r2SCAN+D3(BJ) gives a (010)-oriented surface of orthorhombic Cs$_3$NaTe$_4$ (space group Immm, orthorhombic) (12.9-Å-thick slab) (remark: doubtful: it includes the strain energy of another functional's geometry) an E$_{surf}$ of 0.35 J m⁻². DFT-r2SCAN predicts that a (100)-oriented surface of tetragonal CoIrTi$_6$ (space group I4/mmm, tetragonal) (10.6-Å-thick slab) (remark: doubtful) has an E$_{surf}$ of 1.97 J m⁻².